At the DFT (PBEsol) level, MnCo4InGa2 (Pmmm) shows an electronic DOS in a window of about ±0.2 eV centered on the Fermi energy of 0.622 states/eV per atom, a degree of spin polarisation around EF of 41.37 %, a polycrystalline shear modulus in the Voigt-Reuss-Hill approximation of 67.05 GPa, an E_Hill of 179.5 GPa, a largest single-site spin moment (m_max) of 2.779 μ_B and a Voigt-Reuss-Hill Poisson ratio ν_VRH of 0.339.
At the hybrid DFT (HSE06) level, rhombohedral La3FeBi (R3m) shows an electronic DOS in a window of about ±0.2 eV centered on the Fermi energy of 0.684 states/eV per atom.
According to revTPSS, cubic AgPdAl2 (Fm-3m) has an electronic DOS in a window of about ±0.2 eV centered on the Fermi energy of 0.204 states/eV per atom.
At the DFT (PBEsol) level, La2GaSi2Ge (P-6m2) shows an electronic DOS in a window of about ±0.2 eV centered on the Fermi energy of 0.579 states/eV per atom, an isotropically averaged Drude plasma energy of 4.489 eV, a free-carrier plasma energy in the ab plane of 4.840 eV, a ħω_p,c of 3.687 eV, a bulk resistivity × MFP, directional mean of 14.04 10⁻¹⁶ Ω m² and an ab-plane ρ × λ of 12.66 10⁻¹⁶ Ω m².
At the WC level, tetragonal TiTaCoAl5 (P4/mmm) (remark: not the ground state) shows an electronic DOS in a window of about ±0.2 eV centered on the Fermi energy of 0.792 states/eV per atom, a degree of spin polarisation around EF of -10.34 % and a largest single-site spin moment (m_max) of 1.316 μ_B.
According to optB88-vdW, Ta2WSi6 (C222) has an electronic DOS in a window of about ±0.2 eV centered on the Fermi energy of 0.270 states/eV per atom.
At the DFT (r2SCAN) level, tetragonal ZrAuAl2 (P4/mmm) shows an electronic DOS in a window of about ±0.2 eV centered on the Fermi energy of 0.376 states/eV per atom, an avg. Fermi velocity vF of 6.488 10⁵ m/s, an isotropically averaged Drude plasma energy of 5.209 eV, a free-carrier plasma energy in the ab plane of 5.018 eV, a ħω_p,c of 5.571 eV and a bulk resistivity × MFP, directional mean of 13.02 10⁻¹⁶ Ω m².
At the HISS level, orthorhombic Mo2RhCu (Pmmm) shows an electronic DOS in a window of about ±0.2 eV centered on the Fermi energy of 0.511 states/eV per atom and an avg. Fermi velocity vF of 5.523 10⁵ m/s.
According to HSE12, orthorhombic HfRhPdAg (Pmmm) has an electronic DOS in a window of about ±0.2 eV centered on the Fermi energy of 0.119 states/eV per atom.
At the DFT (r2SCAN) level, VFePt2 (P4/mmm) (remark: doubtful) shows an electronic DOS in a window of about ±0.2 eV centered on the Fermi energy of 0.459 states/eV per atom, an avg. Fermi velocity vF of 3.796 10⁵ m/s, a degree of spin polarisation around EF of -62.39 % and a largest single-site spin moment (m_max) of 3.117 μ_B.
According to hybrid DFT (HSE06), Ru3Co2Al5 (P2/m) has an electronic DOS in a window of about ±0.2 eV centered on the Fermi energy of 0.285 states/eV per atom.
According to r²SCAN+D3(BJ), ZrTe2 (R-3m) (-0.5% biaxial strain in the (0001) plane) has an electronic DOS in a window of about ±0.2 eV centered on the Fermi energy of 0.226 states/eV per atom, an avg. Fermi velocity vF of 4.486 10⁵ m/s, an elastic strain energy of 0.510 meV per atom and an average in-plane stress (tensile positive) of -0.424 GPa.